Crystal; Space group; System; Method; Remark; Result
wurtzite GaN; P6₃mc; nitrogen-site fluorine paired with gallium-site manganese (F_{N}–Mn_{Ga}), total magnetic moment 4 μB for q = 0 and 5 μB for q = -1; DD-r²SCAN + one-dimensional multiphonon theory with HSE06 coupling; "one charge is never the lowest (negative U); may be a broken-symmetry spin state; it has rearranged away from the named sites; such values missed their lab check badly, and real capture can be far faster"; σn (direct multiphonon, 300 K, q = 0) 1.1e-14 cm²
corundum (Al₂O₃); -; interstitial platinum atom (Ptᵢ), net magnetization 1 μB (q = -1), 0 μB (q = -2), metastable geometry for q = -1; HISS + one-dimensional multiphonon theory with HSE06 coupling; "one charge is never the lowest (negative U); one vibration describes it poorly; depends on where the coupling is taken; such values missed their lab check badly, and real capture can be far faster"; σn (direct multiphonon, 300 K, q = -1) 2.9e-21 cm²
4H-SiC; -; silicon-site scandium paired with a silicon vacancy (Sc_{Si}–V_{Si}), at the h site of Si and the k site of Si, spin moment 3 μB in charge state -2 and 2 μB in charge state -3; HISS + one-dimensional multiphonon theory with HSE06 coupling; "the same atoms are lower as another defect; the spin is unsure; the pair isn't bound at some charges; from an extrapolated curve; other routes probably dominate; such values missed their lab check badly, and real capture can be far faster"; σn (direct multiphonon, 300 K, q = -2) 3.4e-21 cm²
rutile TiO2; P42/mnm; Hg on Ti's site, net spin 0 μB at charge +2 and 1 μB at charge +1; r²SCAN + one-dimensional multiphonon theory with HSE06 coupling; "one charge is never the lowest (negative U); depends on the cell's size; the host also self-traps holes; other routes probably dominate; such values missed their lab check badly, and real capture can be far faster"; direct non-radiative multiphonon capture cross-section for holes at 300 K, defect initially in charge state +1 1.7e-17 cm²
m-HfO₂; -; hafnium-site barium paired with an interstitial hydrogen atom (Ba_{Hf}–Hᵢ), total magnetic moment 1 μB for q = -2 and 0 μB for q = -3; r²SCAN + one-dimensional multiphonon theory with HSE06 coupling; "one charge is never the lowest (negative U); such values missed their lab check badly, and real capture can be far faster"; σn (direct multiphonon, 300 K, q = -2) 4.7e-20 cm²
β-Si3N4; P63/m; P on Si's site next to a vacancy of N, on the N site with 3 Si neighbours at a mean 1.74 Å, net spin 0 μB at charge 0 and 1 μB at charge -1; HISS + one-dimensional multiphonon theory with HSE06 coupling; "one charge is never the lowest (negative U); depends on where the coupling is taken; such values missed their lab check badly, and real capture can be far faster"; σn (direct multiphonon, 300 K, q = 0) 9.2e-17 cm²
β-Ga₂O₃; -; gallium-site aluminum paired with an oxygen vacancy (Al_{Ga}–V_{O}), with the O site 3-coordinated by Ga (⟨d⟩ = 1.91 Å) and the Ga site 6-coordinated by O (⟨d⟩ = 2.00 Å), net spin moment 0 μ_B at q = +2, 1 μ_B at q = +1, q = +2 metastable; HISS + one-dimensional multiphonon theory with HSE06 coupling; "one charge is never the lowest (negative U); the pair isn't bound at some charges; one vibration describes it poorly; from an extrapolated curve; other routes probably dominate; near or past the s-wave limit, so it only shows fast capture; such values missed their lab check badly, and real capture can be far faster"; σn (direct multiphonon, 300 K, q = +2) 7.4e-13 cm²
diamond cubic Si; -; substitutional tin impurity paired with a substitutional zinc impurity (Sn_{Si}–Zn_{Si}), total magnetic moment 1 μB for q = -1 and 0 μB for q = -2; r²SCAN + one-dimensional multiphonon theory with HSE06 coupling; such values missed their lab check badly, and real capture can be far faster; σn (direct multiphonon, 300 K, q = -1) 4.4e-18 cm²
low quartz (SiO₂); -; oxygen-site fluorine paired with silicon-site hafnium (F_{O}–Hf_{Si}), net magnetization 1 μB (q = 0), 0 μB (q = -1), metastable geometry for q = -1; HSE06 + one-dimensional multiphonon theory; "it has rearranged away from the named sites; one charge is never the lowest (negative U); one vibration describes it poorly; such values missed their lab check badly, and real capture can be far faster"; "σn (direct multiphonon, 300 K, q = 0) 6.1e-16 cm²; σn (direct multiphonon, 150 K, q = 0) 3.1e-16 cm²; σn (direct multiphonon, 450 K, q = 0) 1.1e-15 cm²; direct multiphonon electron capture coefficient at 300 K for the defect in charge state 0 1e-08 cm³/s; thermal activation energy of σn near 300 K, electron capture at q = 0 0.04 eV"
ordered Hf₀.₅Zr₀.₅O₂; Pc; hafnium-site gold (Au_{Hf}), net magnetization 1 μB (q = -4), 0 μB (q = -5), metastable geometry for q = -4; HISS + one-dimensional multiphonon theory with HSE06 coupling; "one charge is never the lowest (negative U); it has rearranged away from the named sites; an unsure charge correction; the repulsion is overstated; such values missed their lab check badly, and real capture can be far faster"; σn (direct multiphonon, 300 K, q = -4) 9.7e-24 cm²
zinc blende boron nitride; -; Zn-on-B substitution, net spin 1 μB at charge 0 and 0 μB at charge -1; DD-r²SCAN + one-dimensional multiphonon theory with HSE06 coupling; "from an extrapolated curve; such values missed their lab check badly, and real capture can be far faster"; direct non-radiative multiphonon capture cross-section for holes at 300 K, defect initially in charge state -1 4.3e-15 cm²
tetragonal SrTiO₃; I4/mcm; titanium-site iridium (Ir_{Ti}), total magnetic moment 1 μB for q = 0 and 0 μB for q = -1; HSE06 + one-dimensional multiphonon theory; "the carrier changes its orbital on the way; depends on the cell's size; may include a distortion of the host itself; from an extrapolated curve; other routes probably dominate; such values missed their lab check badly, and real capture can be far faster"; "direct non-radiative multiphonon capture cross-section for holes at 300 K, defect initially in charge state -1 8.5e-19 cm²; direct non-radiative multiphonon capture cross-section for holes at 150 K, defect initially in charge state -1 6.8e-19 cm²; direct non-radiative multiphonon capture cross-section for holes at 450 K, defect initially in charge state -1 1.6e-18 cm²; hole trapping coefficient at 300 K via direct multiphonon emission, trap charge state -1 prior to capture 5.5e-12 cm³/s; Ea of the hole-capture cross-section σp(T) around 300 K (initial charge state q = -1) 0.03 eV"
bixbyite In₂O₃; Ia3̄; indium–oxygen divacancy (V_{In}–V_{O}), In site in a shell of 6 O, mean radius 2.19 Å, charge states +2 and +1 with net moments of 1 μB and 0 μB respectively; r²SCAN + one-dimensional multiphonon theory with HSE06 coupling; "one charge is never the lowest (negative U); a lower electronic state was found; the host also self-traps holes; the repulsion is overstated; such values missed their lab check badly, and real capture can be far faster"; direct non-radiative multiphonon capture cross-section for holes at 300 K, defect initially in charge state +1 4.7e-21 cm²
zinc-blende GaAs; F4̄3m; arsenic-on-gallium antisite paired with a gallium vacancy (As_{Ga}–V_{Ga}), total magnetic moment 0 μB for q = -1 and 1 μB for q = -2; HISS + one-dimensional multiphonon theory with HSE06 coupling; such values missed their lab check badly, and real capture can be far faster; σn (direct multiphonon, 300 K, q = -1) 6.2e-15 cm²
cubic InP; F4̄3m; indium-site arsenic (As_{In}), total magnetic moment 1 μB for q = +1 and 0 μB for q = 0; r²SCAN + one-dimensional multiphonon theory with HSE06 coupling; "other routes probably dominate; such values missed their lab check badly, and real capture can be far faster"; direct non-radiative multiphonon capture cross-section for holes at 300 K, defect initially in charge state 0 1.6e-21 cm²